Simulation summary

Crystal	Space group	Case	Method	Result
MgMoPt$_{6}$ intermetallic	P4/mmm	-	HSE12s	density of states within about 0.4 eV of the Fermi level 0.492 states/eV per atom
ScRhSi$_{3}$ (scandium rhodium silicide)	Cmmm	(100) surface plane, 5.9 Å thin film	DFT (PBEsol)	surface energy 1.68 J/m2